First-principles data

## o-hafnium oxide [Pca2_1], point defect Ti_Hf, in its lowest form at each charge
DFT-r2SCAN results
remark: not checked against measurements
(−/2−) double acceptor level above the valence band: 4.36 eV
pressure coefficient of the (-1/-2) transition level relative to the valence band maximum: 30 meV/GPa
pressure coefficient of E_C − ε(-1/-2): -19 meV/GPa

## 3C-silicon carbide, point defect W_Si, in its lowest form at each charge
DD-r2SCAN results
remark: not checked against measurements
(+/0) donor level above the valence band: 1.83 eV
pressure coefficient of the (+1/0) transition level relative to the valence band maximum: 10 meV/GPa
pressure coefficient of E_C − ε(+1/0): -11 meV/GPa
experiment: SiC (4H, P63mc): defect level below the conduction band = 1.45 eV (for W, deep donor (+/0), approximate optical photoionization threshold, photo-induced absorption threshold)